Simulation summary

At the r²SCAN level, an Ag substitutional on Au (Ag_Au) in La2Au [Pnma] (1 of 8 replaced) shows a lattice parameter a of 7.466 angstrom, a lattice constant b of 5.197 angstrom, a lattice constant c of 9.493 angstrom, an average distance from the dopant site to its 7 nearest neighbors of 3.203 angstrom and an atomic volume change ΔΩ/Ω0 of 0.295 %.

At the MACE-MPA-0 (machine-learned potential) level, CsCNSe (100) [Pnma] (film 4.0 angstroms in thickness) shows a surface formation energy of 0.14 J/m^2.

According to HSE, neutral Cu at an interstitial site (Cu_i) in BaCeN2 [P6_3/mmc] (supercell size: 32 atoms, reference: pure elements) (remark: doubtful: it includes the strain energy of another functional's geometry) has a defect formation energy of 3.22 eV.

At the HSE level, LiAgGa2S4 [I-4] shows a calculated largest eigenvalue gap in the neighborhood of the Fermi level of 3.249 eV and a calculated E_LUMO − E_HOMO of 3.249 eV.

According to HSEsol, a freestanding sheet of MnFeS2 [P-4m2] (2-layer stack) has a DOS within ~0.2 eV of EF of 0.345 states/eV per atom, a spin polarization around the Fermi energy of 97.26 % and a largest on-site spin moment of 3.893 μB.

At the r²SCANh level, Cs2NaTlF6 [Fm-3m] shows a calculated largest eigenvalue gap in the neighborhood of the Fermi level of 5.358 eV and a calculated E_LUMO − E_HOMO of 5.358 eV.

At the GGA-PBEsol level, Ti5Rh4Pt (101) [P4/mmm] (film 8.6 angstroms in thickness) shows a surface formation energy of 2.45 J/m^2.

At the r²SCAN+rVV10 level, a freestanding sheet of NiO2 [P6_3mc] (1 monolayer) shows a directionally averaged hole effective mass (harmonic mean) of 3.474 mₑ.